rhombohedral lithium lanthanum technetium oxide (LiLaTc₂O₆) [R3, No. 146]
functional: HSE06
formation energy: -2.17 eV/atom

monoclinic indium aluminum tin oxide (InAlSnO₅) [P2/m, No. 10]
functional: r2SCAN+rVV10
formation energy: -2.33 eV/atom